Q: What does r2SCAN+U give for CeLuPaO6 [Imm2]?
A: The compression modulus is 207 GPa.